DFT results

- tetragonal MnPt12Sn3 (space group P4/mmm): r2SCAN with spin–orbit coupling Mn orbital magnetic moment (spin quantization axis along c) 0.026 μ_B, orbital moment μL of Mn with magnetisation parallel to [110] 0.027 μ_B
- hexagonal K2RhO3 (space group P63/mcm): r2SCAN shifted to the HSE06 gap ordinary refractive index at 589 nm 2.09, refractive index for 589 nm light polarised parallel to the c-axis 0.59